{"formula": "C6H10N2O4", "sg": "Ibam, No. 72", "case": "external pressure of 2 GPa", "xc": "DFT-LDA", "calculated electronic band gap [eV]": 1.39}